When a P(S) center in ordered BeSe₀.₅S₀.₅ in Pna2₁, orthorhombic is calculated with the study of a defect (r2SCAN, against HSE06's band edges, with one trapped carrier's self-interaction removed), the E_f(defect) at E_F = (E_V + E_C)/2 for the most favorable chemical potentials is 0.29 eV.

When Th₂N₂H in P3̄m1, trigonal is calculated with r2SCAN, the bulk modulus B_0 is 84 GPa.

When Pb₃CdRu₄O₁₄ in R3̄m, rhombohedral is calculated with r2SCAN, Reuss's bound at 300 K, the r2SCAN Reuss-averaged bulk modulus at 300 K is 149.3 GPa.

We ran r2SCAN+rVV10 on La₂MgPd₂ in P4/mbm, tetragonal and found that its volume is 24.7 A^3/atom.